Calculated properties

Within LDA, Pb4 Se1 Te5 Zn2 [Pm] (+1% [100] uniaxial strain, lateral dimensions fixed) is found to have a computed bandgap energy of 0.5 eV.
Ge6 Si5 Sn1 [Cm] (under uniaxial strain of +2.4% in the [100] direction) was studied in PET-OMAD-S (machine-learned potential), where its elastic strain energy equals 4.395 meV atom⁻¹ and its applied uniaxial stress (σ > 0 for tension) equals 2.679 GPa.